Computed values

[r²SCAN+rVV10] clean AlN(10-10) surface with an adsorbed Fe_2 cluster, lowest flat-lying form: minimum intra-cluster Fe-Fe bond length = 2.18 Å, nearest-neighbour distance to surface N = 1.95 Å, net Bader charge of the cluster = 0.03 e, net Hirshfeld spin moment of the cluster = 6.2 Bohr magnetons, cluster–substrate binding energy excluding the relaxation of the detached cluster (positive = bound) = 4.43 eV
[r²SCAN+rVV10] Fe_6 on the (101) face of α-cristobalite SiO2, single silanol number 4.9 OH/nm², lowest heaped or upright form (remark: may include a change of the surface itself): minimum intra-cluster Fe-Fe bond length = 2.29 Å, nearest-neighbour distance to surface O = 2.13 Å, net Bader charge of the cluster = 0.17 e, net Hirshfeld spin moment of the cluster = 19.9 Bohr magnetons, cluster–substrate binding energy excluding the relaxation of the detached cluster (positive = bound) = 1.53 eV
[r²SCAN+rVV10] 4-atom iron cluster on the (111) surface of copper, lowest heaped or upright form: minimum intra-cluster Fe-Fe bond length = 2.33 Å, nearest-neighbour distance to surface Cu = 2.47 Å, net Bader charge of the cluster = 0.74 e, net Hirshfeld spin moment of the cluster = 13.0 Bohr magnetons, cluster–substrate binding energy excluding the relaxation of the detached cluster (positive = bound) = 6.30 eV
[r²SCAN+rVV10] 6-atom iron cluster on the (110) surface of molybdenum, lowest heaped or upright form: minimum intra-cluster Fe-Fe bond length = 2.29 Å, nearest-neighbour distance to surface Mo = 2.41 Å, net Bader charge of the cluster = -0.16 e, net Hirshfeld spin moment of the cluster = 17.9 Bohr magnetons, cluster–substrate binding energy excluding the relaxation of the detached cluster (positive = bound) = 14.17 eV